First-principles data

Compound & Space group & System & Functional & Computed smallest direct gap [eV] \\
\hline
C6H3Cl3 & C2/c, #15 & pressure: 3 GPa & r2SCAN+D3(BJ) & 3.426 \\